(101) surface of α-cristobalite SiO2 with 4.9 Q³ silanols/nm², band of the O-H stretch of hydrogen-bonded OH bonded to Al and Si (one mode per cell) at the reacting site after the step O-SiMe3* + AlMe3 → O-AlMe2* + SiMe4 (earlier: SiMe3(NMe2) binds at O-H and loses NMe2 as HNMe2), cell area 1.6 nm² | rev-vdW-DF2 (remark: such values missed their lab check in r2SCAN+rVV10; the product may have lower forms) | harmonic wavenumber 3376 cm-1